Simulation summary

YPdGa2 (Cmmm) by DFT-r2SCAN → DOS near E_F (about ±0.2 eV) 0.444 states/eV per atom
Ag3 Au1 (Cmmm, orthorhombic), on the lattice of Ag3In by DFT-PBE → DOS near E_F (about ±0.2 eV) 0.286 states/eV per atom
Ta1 W1 (Cmme, orthorhombic), +1% biaxial strain in the (100) plane by DFT-r2SCAN → DOS near E_F (about ±0.2 eV) 0.714 states/eV per atom, mean magnitude of the group velocity on the Fermi surface 5.807 10⁵ m/s, energy difference ΔE with respect to the unstrained lattice 3.928 meV/atom, direction-averaged in-plane stress σ_ip (positive for tension) 3.505 GPa
C3 Ge1 Pb3 Sn1 (Pm, monoclinic) by DFT-PBE → DOS near E_F (about ±0.2 eV) 0.204 states/eV per atom
Ag1 Ga1 Mg1 Pt1 (F-43m, cubic) by DFT-PBE → DOS near E_F (about ±0.2 eV) 0.326 states/eV per atom, mean magnitude of the group velocity on the Fermi surface 10.07 10⁵ m/s
WTiSi2 (Pmc21), +2% uniaxial strain along [001], other dimensions held by DFT-PBEsol → DOS near E_F (about ±0.2 eV) 0.732 states/eV per atom, energy difference ΔE with respect to the unstrained lattice 4.644 meV/atom, σ (uniaxial, tension positive) 5.313 GPa
orthorhombic WP, -0.5% uniaxial strain along [100] by DFT-PBE → DOS near E_F (about ±0.2 eV) 0.413 states/eV per atom, energy difference ΔE with respect to the unstrained lattice 0.265 meV/atom, σ (uniaxial, tension positive) -1.206 GPa
Co3 Fe1 (P-6m2, hexagonal) by DFT-PBEsol → DOS near E_F (about ±0.2 eV) 1.032 states/eV per atom, mean magnitude of the group velocity on the Fermi surface 2.619 10⁵ m/s, near-E_F spin polarization -66.76 %, largest local magnetic moment (spin contribution) 2.549 μB
N1 Ti1 W1 (P31m, trigonal), +1.2% biaxial strain in the (0001) plane by DFT-r2SCAN → DOS near E_F (about ±0.2 eV) 0.414 states/eV per atom
TaPF (P3m1), -1% uniaxial strain along [1-100] by PBE+D3(BJ) → DOS near E_F (about ±0.2 eV) 0.629 states/eV per atom, mean magnitude of the group velocity on the Fermi surface 3.819 10⁵ m/s, energy difference ΔE with respect to the unstrained lattice 0.756 meV/atom, σ (uniaxial, tension positive) -1.428 GPa
Pb3CGe2 (P3m1) by DFT (LDA) → DOS near E_F (about ±0.2 eV) 0.221 states/eV per atom
ordered Ga0.5Al0.5P0.5Sb0.5 (R3m, rhombohedral), -1.5% biaxial strain in the (0001) plane by DFT-PBEsol (remark: doubtful) → DOS near E_F (about ±0.2 eV) 0.036 states/eV per atom
As1 Hg1 K2 (P63/mmc, hexagonal), +1% biaxial strain in the (10-10) plane by DFT-PBEsol → DOS near E_F (about ±0.2 eV) 0.677 states/eV per atom, energy difference ΔE with respect to the unstrained lattice 0.216 meV/atom, direction-averaged in-plane stress σ_ip (positive for tension) 0.218 GPa
Sn1 Ti2 (P63/mmc, hexagonal), at 7.5 GPa by revPBE (remark: doubtful) → DOS near E_F (about ±0.2 eV) 0.470 states/eV per atom
Ge2 Pb1 Si1 (P3m1, trigonal), -2.4% uniaxial strain along [1-100] by DFT-r2SCAN (remark: doubtful: the k-mesh, or the interpolation on it, may be too coarse) → DOS near E_F (about ±0.2 eV) 0.122 states/eV per atom
As2 Cr1 Fe1 (P-3m1, trigonal) by DFT-r2SCAN → DOS near E_F (about ±0.2 eV) 1.015 states/eV per atom, mean magnitude of the group velocity on the Fermi surface 2.736 10⁵ m/s, near-E_F spin polarization -44.61 %, largest local magnetic moment (spin contribution) 3.023 μB